First-principles data

| formula | system | functional | remark | result |
|---|---|---|---|---|
| clean Mo(110) surface | reaction [O]* + Mo(CO)6 → [O]Mo(CO)5* + CO at a full inhibitor layer of acetic acid (bound by AcOH → C2H3O* + O* + ½ H2; 3.9 per nm²), 1.54 nm² supercell | r2SCAN+rVV10 | not checked against measurements; the top may be a constrained point on the way into the layer | ΔETS (vs. separated reactants) 0.43 eV |
| amorphous HfO2 film surface with an areal OH density of 6.7/nm² | reaction GaCl3 → GaCl2* + Cl* at a full inhibitor layer of aniline (bound by aniline + OH* → C6H6N* + H2O; 4.2 per nm²), less one molecule per cell,, 1.19 nm² supercell | r2SCAN+rVV10 | one patch of a glass that a learned potential made | q_Bader of the reacting Hf atom at the transition state 2.64 e; q_Bader of the reacting O atom at the transition state -1.32 e; q_Bader of the reacting Ga atom at the transition state 1.78 e; q_Bader of the reacting Cl atom at the transition state -0.64 e |
| clean Cu(100) surface | reaction Hf(NMe2)4 → C8H23HfN4* + H* (by C-H scission; Hf(NMe2)4 = tetrakis(dimethylamido)hafnium) at a full inhibitor layer of aniline (bound by aniline → C6H6N* + ½ H2; 3.9 per nm²), less one molecule per cell,, surface cell area 1.01 nm², p = 10 Pa | transition-state theory on r2SCAN+rVV10 | not checked against measurements; from a constrained structure, not a true saddle; the inhibitors move aside, over an unknown barrier; with estimated vibrations | Arrhenius activation energy of the surface reaction starting from the adsorbed state at 250 °C 1.26 eV; log10(A / s⁻¹) for the reaction from the adsorbed state at 250 °C 9.9; decadic logarithm of the rate coefficient in s⁻¹ for reaction out of the adsorbed state at 250 °C -2.3; log10 of the reactive sticking probability at 250 °C -12.1 |
| bare Ru(0001) | reaction HfCp2Me2 → C12H15Hf* + H* (by C-H scission; HfCp2Me2 = bis(cyclopentadienyl)dimethylhafnium) at a full inhibitor layer of acetic acid (bound by AcOH → C2H3O2* + ½ H2; 7.6 per nm²), less one molecule per cell,, 1.57 nm² cell | r2SCAN+rVV10 | not checked against measurements; a product has no bond to the surface, and might desorb; includes a rearrangement of the surface; other bonds change too; the inhibitors move aside, over an unknown barrier | reaction energy with the products still adsorbed, referenced to the separated reactants 0.28 eV |
| Cu2O(100) with bridging OH at an areal density of 5.6/nm², standing in for copper's native oxide | reaction O-[C6H11]* + Ru(EtCp)2 → O-Ru(EtCp)* + [C6H11]EtCp (Ru(EtCp)2 = bis(ethylcyclopentadienyl)ruthenium) at a full inhibitor layer of 3-hexyne (bound by hexyne + H* → C6H11*; 2.8 per nm²), less one molecule per cell,, 1.43 nm² supercell | rev-vdW-DF2//r2SCAN+rVV10 | not checked against measurements; from a constrained structure, not a true saddle | ΔETS (vs. separated reactants) 2.99 eV; surface reaction barrier starting from the adsorbed state 3.92 eV |
| clean W(110) surface | reaction Hf(NEtMe)4 → C12H31HfN4* + H* (by C-H scission; Hf(NEtMe)4 = tetrakis(ethylmethylamido)hafnium) at a full inhibitor layer of butanethiol (bound by BuSH → C4H9S* + ½ H2; 6.1 per nm²), less one molecule per cell,, 1.48 nm² supercell | r2SCAN+rVV10 | not checked against measurements; a higher saddle may lie on the way; the reference layer relaxed to a lower form | ΔETS (vs. separated reactants) 1.64 eV; surface reaction barrier starting from the adsorbed state 2.36 eV; increase in TS energy caused by the inhibitor, relative to the uninhibited surface, each at its best site 5.05 eV |
| TiN(111), with a full layer of F in the places of the next N | reaction F* + MoCl5 → Cl* + MoFCl4, 0.93 nm² cell | rev-vdW-DF2//r2SCAN+rVV10 | not checked against measurements | reaction energy with the products still adsorbed, referenced to the separated reactants -0.55 eV; net reaction energy with reactants and products at infinite separation -0.05 eV; ΔE_des (gaseous product) 0.50 eV |
| amorphous SiO2 film surface with an areal OH density of 4.1/nm² | reaction Ru(tmm)(CO)3 → Ru(tmm)(CO)2* + CO (Ru(tmm)(CO)3 = tricarbonyl(trimethylenemethane)ruthenium) at a full inhibitor layer of (dimethylamino)dimethyl(octyl)silane (bound by SiMe2(nOct)(NMe2) + H* → SiC10H23* + C2H7N; 2.8 per nm²), less one molecule per cell,, surface cell area 1.45 nm², p = 10 Pa | transition-state theory on HSE06-D3(BJ)//r2SCAN+rVV10 | not checked against measurements; an unconfirmed saddle; one patch of a glass that a learned potential made; the reference layer relaxed to a lower form; the slab has a lower form; with estimated vibrations | Arrhenius activation energy of the surface reaction starting from the adsorbed state at 250 °C 1.86 eV; decadic logarithm of the rate coefficient in s⁻¹ for reaction out of the adsorbed state at 250 °C -6.0; base-10 logarithm of the reverse rate coefficient in s⁻¹ at 250 °C 9.0; log10 of the reactive sticking probability at 250 °C -18.3 |
| dimerized (100) face of Si0.5Ge0.5 (2×1 reconstruction, every dimer atom singly H-terminated) | reaction Ge-H* + Hf(NEtMe)4 → Ge-Hf(NEtMe)3* + HNEtMe (Hf(NEtMe)4 = tetrakis(ethylmethylamido)hafnium), 1.22 nm² supercell | HSE06-D3(BJ)//r2SCAN+rVV10 | not checked against measurements; one random arrangement of the alloy | reaction energy with the products still adsorbed, referenced to the separated reactants -1.31 eV; net reaction energy with reactants and products at infinite separation -0.73 eV; ΔE_des (gaseous product) 0.58 eV |
| amorphous Si3N4 surface with 4.3 F atoms and 4.3 NH groups per nm² | reaction N-H* + Mo(PhEt)2 → N-Mo(PhEt)(PhEt·H)* (Mo(PhEt)2 = bis(ethylbenzene)molybdenum), surface cell area 1.16 nm², p = 10 Pa | transition-state theory on rev-vdW-DF2//r2SCAN+rVV10 | this method missed its lab check on sticking probabilities; a lower path may exist; crowded by its periodic images; its edge-sharing tetrahedra may be unusually reactive; one patch of a glass that a learned potential made; the slab has a lower form; with estimated vibrations | decadic logarithm of the rate coefficient in s⁻¹ for reaction out of the adsorbed state at 250 °C -8.2 |
| bare Pt(111) versus amorphous SiO2 with 4.1 OH per nm² | initial uptake of tetraisopropoxohafnium with no inhibitor, precursor at 10 Pa | transition-state theory on optB88-vdW//r2SCAN+rVV10 (no better than guessing on published processes) | r2SCAN+rVV10 missed its lab check on sticking probabilities; first steps on ideal surfaces, not a film's selectivity; one patch of a glass that a learned potential made; the slab has a lower form; this approach missed its lab check on selectivity; uptake on Pt(111) may be too high | lg of the substrate-to-substrate uptake rate ratio, Pt(111) divided by SiO2, T = 150 °C 0.0; lg of the substrate-to-substrate uptake rate ratio, Pt(111) divided by SiO2, T = 250 °C 0.0; lg of the substrate-to-substrate uptake rate ratio, Pt(111) divided by SiO2, T = 350 °C 0.0 |
| amorphous Al2O3 film surface with an areal OH density of 7.2/nm² | reaction O-H* + WCl5 → O-WCl4* + HCl at a full inhibitor layer of acetylacetone (enol) (bound by Hacac + OH* → C5H7O2* + H2O; 3.6 per nm²), less one molecule per cell,, surface cell area 1.11 nm², p = 10 Pa | transition-state theory on r2SCAN+rVV10 | not checked against measurements; a product has no bond to the surface, and might desorb; a surface atom is drawn up, over an unknown barrier; from a constrained structure, not a true saddle; one patch of a glass that a learned potential made; the slab has a lower form; the top may be a constrained point on the way into the layer; with estimated vibrations | base-10 logarithm of the reverse rate coefficient in s⁻¹ at 400 °C 5.2 |
| 4H-SiC(0001) with 1 ML of OH (one atop each surface Si) | tricarbonyl(2,3-dimethylbutadiene)ruthenium adsorbed, 0.98 nm² supercell | optB88-vdW//r2SCAN+rVV10 | not checked against measurements; on the hexagonally stacked one of this polytype's two terraces | molecular E_ads, negative for exothermic adsorption -0.75 eV |